DFT results

HSE06 gives SnPbGe2Si8 in P1 a calculated band gap of 0.69 eV.

M11 gives the indium bismuth oxide InBiO4 in P2/c (remark: doubtful) a calculated band gap of 6.37 eV.

HSE06 gives Zr3S2Se3Te in P3m1 a calculated band gap of 0.00 eV.

HSE06 predicts that Cu3BiS2Te2 in Cmm2 has a calculated band gap of 0.00 eV.